Simulation summary

harmonic transition-state theory on RPBE//rev-vdW-DF2 predicts that Mo(OH)F4* + H* -> MoF4* + H2O* on Mo (110) (remark: a lower path, on which other bonds change too, may exist) has a log10 of the forward rate constant in site⁻¹ s⁻¹ at 200 °C and unit coverages of -4.8, a log10 of the forward rate constant in site⁻¹ s⁻¹ at 300 °C and unit coverages of -1.6 and a log10 of the forward rate constant in site⁻¹ s⁻¹ at 400 °C and unit coverages of 0.7.

harmonic transition-state theory on r²SCAN+rVV10//rev-vdW-DF2 gives the reaction cyclo[C(C)CCC(CC)CHCH]* → cyclo[C(C)CCC(C)CHCH]* + C* on Ru(10-15) (remark: the same calculation in rev-vdW-DF2 missed its lab check on barriers) a log10 of the forward rate constant in s⁻¹ at 200 °C of -5.1, a log10 of the forward rate constant in s⁻¹ at 300 °C of -1.9, a log10 of the forward rate constant in s⁻¹ at 400 °C of 0.3 and a log10 of the backward rate constant in site⁻¹ s⁻¹ at 300 °C and unit coverages of -2.6.